Simulation summary

crystal; system; functional; remark; result
pristine β-Ga2O3(010); "surface O atom (bonded to 2 Ga, and to B of the adsorbate; level with the adsorbate-free surface's top heavy atom) beside reacted BCl3 (split into BCl2 (on Ga and O) and Cl (on Ga)), at a coverage of 0.73/nm²"; HSE06 ΔSCF on r2SCAN+rVV10 geometries; "its lab check passed, but had no case like this; the surface is metastable, as it has a lower form; other products may be lower"; "core-level O 1s binding energy (from the vacuum level of the adsorbate-free surface, calibrated to one measured line) 537.89 eV; core-level O 1s binding-energy shift (relative to the substrate's own line) 1.59 eV"
OH-terminated m-HfO2(-111) (terminal OH: 2.3 nm⁻², bridging OH: 2.3 nm⁻²); "surface O atom (bonded to H and Hf; 0.4 Å above the adsorbate-free surface's top heavy atom) beside intact adsorbed Ti(OMe)4, at a coverage of 0.76/nm²"; PBEsol ΔSCF on r2SCAN+rVV10 geometries; "its lab check passed, but had no case like this; a bond of the surface opens"; "core-level O 1s binding energy (from the vacuum level of the adsorbate-free surface, calibrated to one measured line) 535.70 eV; core-level O 1s binding-energy shift (relative to the substrate's own line) 0.35 eV"
wurtzite ZnO(10-10) bearing 11.9 F per nm² after fluorination; "surface O atom (bonded to 3 Zn, and to In of the adsorbate; 1.7 Å below the adsorbate-free surface's top heavy atom) beside reacted InMe3 (split into C2H6In (on F and O) and CH3 (on Zn)), at a coverage of 0.75/nm²"; r2SCAN ΔSCF on r2SCAN+rVV10 geometries; "its lab check passed, but had no case like this; the surface is metastable, as it has a lower form; other products may be lower"; "core-level O 1s binding energy (from the vacuum level of the adsorbate-free surface, calibrated to one measured line) 537.04 eV; core-level O 1s binding-energy shift (relative to the substrate's own line) -0.13 eV; initial-state part of the O 1s shift (relative to the substrate's own line) -0.21 eV; final-state (screening) part of the O 1s shift (relative to the substrate's own line) 0.08 eV"
clean (110) surface of tungsten; "O atom (bonded to C; one of 3 alike) of intact adsorbed W(CO)6, at a coverage of 0.88/nm²"; PBEsol ΔSCF on r2SCAN+rVV10 geometries; "its lab check passed, but had no case like this; partly dissociated, with a bond stretched by over 18%; at best metastable, as a reacted form is lower; a charge-transfer final state, so the main line may lie higher"; core-level O 1s binding energy (from the Fermi level, calibrated to one measured line) 532.60 eV
pristine β-Si3N4(0001); "O atom (bonded to C and Ti; one of 2 alike) of intact adsorbed Ti(OiPr)4, at a coverage of 0.67/nm²"; r2SCAN ΔSCF on r2SCAN+rVV10 geometries; "its lab check passed, but had no case like this; the surface is metastable, as it has a lower form"; core-level O 1s binding energy (from the vacuum level of the adsorbate-free surface, calibrated to one measured line) 537.07 eV
O-terminated TiN(111) (1 ML of O on the sites of the next N layer, with H on one third of the O atoms); "surface O atom (bonded to 3 Ti; accepting an H bond from N; 0.1 Å below the adsorbate-free surface's top heavy atom) beside reacted HfCp(NMe2)3 (turned into C11H24HfN3 (with H from the slab, with no bond to the surface)), at a coverage of 0.62/nm²"; RPBE ΔSCF on r2SCAN+rVV10 geometries; "its lab check passed, but had no case like this; an idealized termination; other products may be lower; the hole is probably overscreened in this small cell"; core-level O 1s binding energy (from the Fermi level, calibrated to one measured line) 530.03 eV
GaAs(110) fully covered with Ga-OH and As-H groups (one OH per top Ga, one H per top As); "surface O atom (bonded to Ga, and to Si of the adsorbate; level with the adsorbate-free surface's top heavy atom) beside the adsorbed product of the step O-H* + Si2Cl6 → O-Si(SiCl3)Cl2* + HCl (SiCl3 = trichlorosilyl), at a coverage of 0.74/nm²"; r2SCAN ΔSCF on r2SCAN+rVV10 geometries; "its lab check passed, but had no case like this; the surface is metastable, as it has a lower form; the product may have lower forms"; core-level O 1s binding energy (from the vacuum level of the adsorbate-free surface, calibrated to one measured line) 535.91 eV
hydroxylated α-cristobalite SiO2(101) (single silanols, 4.9 OH/nm²); "surface O atom (bonded to Si, and to Co of the adsorbate; 0.4 Å below the adsorbate-free surface's top heavy atom) beside the adsorbed product of the step O-H* + Co(iPr-amd)2 → O-Co(iPr-amd)* + HiPr-amd (iPr-amd = N,N'-diisopropylacetamidinato), at a coverage of 0.61/nm²"; HSE06 ΔSCF on r2SCAN+rVV10 geometries; "its lab check passed, but had no case like this; the product may have lower forms"; "core-level O 1s binding energy (from the vacuum level of the adsorbate-free surface, calibrated to one measured line) 535.59 eV; core-level O 1s binding-energy shift (relative to the substrate's own line) -2.36 eV"
clean (111) surface of aluminum; "O atom (bonded to 3 Al of the surface; one of 2 alike) of the adsorbed product of the step O2 → O* + O* (O2 dissociates at its O-O bond), at a coverage of 0.91/nm²"; RPBE ΔSCF on r2SCAN+rVV10 geometries; "its lab check passed, but had no case like this; the product may have lower forms"; core-level O 1s binding energy (from the Fermi level, calibrated to one measured line) 530.91 eV
anatase TiO2(101) fluorinated to 5.2 terminal and 5.2 bridging F per nm²; "O atom (bonded to H and C, and to Ti of the surface; donating an H bond to F) of intact adsorbed MeOH, at a coverage of 0.86/nm²"; r2SCAN ΔSCF on r2SCAN+rVV10 geometries; its lab check passed, but had no case like this; "core-level O 1s binding energy (from the vacuum level of the adsorbate-free surface, calibrated to one measured line) 539.89 eV; core-level O 1s binding-energy shift (relative to the substrate's own line) 2.55 eV; initial-state part of the O 1s shift (relative to the substrate's own line) 0.56 eV; final-state (screening) part of the O 1s shift (relative to the substrate's own line) 1.99 eV"
OH-terminated amorphous Al2O3 (7.2 OH nm⁻²); "surface O atom (bonded to H and 2 Al; donating an H bond to O; 3.4 Å below the adsorbate-free surface's top heavy atom) beside intact adsorbed Ta(NMe2)5, at a coverage of 0.45/nm²"; HSE06 ΔSCF on r2SCAN+rVV10 geometries; "its lab check passed, but had no case like this; one small patch, and a learned potential made the glass; the surface is metastable, as it has a lower form; partly dissociated, with a bond stretched by over 18%; at best metastable, as a reacted form is lower; a bond of the surface opens"; "core-level O 1s binding energy (from the vacuum level of the adsorbate-free surface, calibrated to one measured line) 536.76 eV; core-level O 1s binding-energy shift (relative to the substrate's own line) 0.77 eV"
bare hexagonal La2O3(0001) surface; "O atom (in OH; bonded to H, and to 2 La of the surface; accepting an H bond from O) of reacted H2O2 (split into 2 × OH (on La)), at a coverage of 0.83/nm²"; r2SCAN ΔSCF on r2SCAN+rVV10 geometries; "its lab check passed, but had no case like this; other products may be lower; a little less sure, as it converged slowly"; core-level O 1s binding energy (from the vacuum level of the adsorbate-free surface, calibrated to one measured line) 535.15 eV
bare bixbyite In2O3(111); "surface O atom (bonded to H and 3 In; 0.1 Å above the adsorbate-free surface's top heavy atom) beside reacted HCOOH (split into CHO2 (on In) and H (on O)), coverage 0.56 per nm²"; PBEsol ΔSCF on r2SCAN+rVV10 geometries; other products may be lower; "core-level O 1s binding energy (from the vacuum level of the adsorbate-free surface, calibrated to one measured line) 537.07 eV; core-level O 1s binding-energy shift (relative to the substrate's own line) 1.96 eV"
clean (010) face of orthorhombic NiSi (Pnma, shortest axis b); O atom (bonded to C and Ti) of intact adsorbed Ti(OMe)4, at a coverage of 0.89/nm²; RPBE ΔSCF on r2SCAN+rVV10 geometries; "its lab check passed, but had no case like this; the thin slab distorts; the surface is metastable, as it has a lower form; partly dissociated, with a bond stretched by over 18%"; core-level O 1s binding energy (from the Fermi level, calibrated to one measured line) 531.84 eV
clean (110) surface of molybdenum; "O atom (bonded to S, and to 2 Mo of the surface; one of 2 alike) of intact adsorbed SO2, at a coverage of 0.89/nm²"; r2SCAN ΔSCF on r2SCAN+rVV10 geometries; at best metastable, as a reacted form is lower; core-level O 1s binding energy (from the Fermi level, calibrated to one measured line) 530.99 eV
bare, unpassivated (10-10) AlN; "O atom (in C4H10AlO; bonded to C and Al, and to Al of the surface) of reacted AlMe2(OiPr) (split into C4H10AlO (on Al and N) and CH3 (on Al)), at a coverage of 0.59/nm²"; PBEsol ΔSCF on r2SCAN+rVV10 geometries; "its lab check passed, but had no case like this; other products may be lower"; core-level O 1s binding energy (from the vacuum level of the adsorbate-free surface, calibrated to one measured line) 537.32 eV
bare, unpassivated (10-10) GaN; "O atom (in HO2; bonded to H and O, and to Ga of the surface; donating an H bond to N) of reacted H2O2 (split into HO2 (on Ga) and H (on N)), at a coverage of 1.01/nm²"; HSE06 ΔSCF on r2SCAN+rVV10 geometries; "its lab check passed, but had no case like this; other products may be lower; less sure, as electrons probably drifted into a level that the hole pulls down"; core-level O 1s binding energy (from the vacuum level of the adsorbate-free surface, calibrated to one measured line) 538.71 eV
bare Pt(111); "O atom (in C5O5W; bonded to C; O-C 1.13 Å) of the adsorbed product of the step W(CO)6 → W(CO)5* + CO*, coverage 0.94 per nm²"; r2SCAN ΔSCF on r2SCAN+rVV10 geometries; "its lab check passed, but had no case like this; the program warned about the relaxation's electronic state; the product may have lower forms; a charge-transfer final state, so the main line may lie higher"; core-level O 1s binding energy (from the Fermi level, calibrated to one measured line) 532.66 eV
Si(100)-(2×1), with one OH and one H on each dimer, and every OH on the same side of the row; "surface O atom (bonded to H and Si, and to Si of the adsorbate; donating an H bond to O; level with the adsorbate-free surface's top heavy atom) beside intact adsorbed SiCl2, coverage 0.85 per nm²"; HSE06 ΔSCF on r2SCAN+rVV10 geometries; "its lab check passed, but had no case like this; the surface is metastable, as it has a lower form; at best metastable, as a reacted form is lower"; core-level O 1s binding energy (from the vacuum level of the adsorbate-free surface, calibrated to one measured line) 537.68 eV
amorphous SiO2 capacitor with TiN(001) electrodes and 1.7 excess O atoms per nm²; "added O atom (bonded to 1 Si at 1.58 Å and 1 Ti at 1.84 Å with an angle of 134°; 1.8 Å into the amorphous SiO2 from the electrode's outer plane) at interstitial O (1.8 Å into the amorphous SiO2 from the electrode's outer plane) in a stack"; r2SCAN ΔSCF; "atoms' shifts narrowly missed their lab check; one small model of the interface; the oxide's binding energies are probably too high"; core-level O 1s binding energy (from the Fermi level, calibrated to one measured line) 530.56 eV
bare, unpassivated (100) MgO; "O atom (bonded to C and Si, and to Mg of the surface; one of 4 alike) of intact adsorbed Si(OEt)4, at a coverage of 0.71/nm²"; r2SCAN ΔSCF on r2SCAN+rVV10 geometries; its lab check passed, but had no case like this; "core-level O 1s binding energy (from the vacuum level of the adsorbate-free surface, calibrated to one measured line) 536.44 eV; core-level O 1s binding-energy shift (relative to the substrate's own line) 2.57 eV; initial-state part of the O 1s shift (relative to the substrate's own line) 2.07 eV; final-state (screening) part of the O 1s shift (relative to the substrate's own line) 0.50 eV"
hydroxylated (-111) surface of monoclinic ZrO2 with 4.5 bridging OH groups per nm²; "surface O atom (bonded to H and Zr; accepting an H bond from N; 0.4 Å above the adsorbate-free surface's top heavy atom) beside intact adsorbed (3-aminopropyl)triethoxysilane, at a coverage of 0.75/nm²"; HSE06 ΔSCF on r2SCAN+rVV10 geometries; "its lab check passed, but had no case like this; a bond of the surface opens"; "core-level O 1s binding energy (from the vacuum level of the adsorbate-free surface, calibrated to one measured line) 535.42 eV; core-level O 1s binding-energy shift (relative to the substrate's own line) 0.79 eV"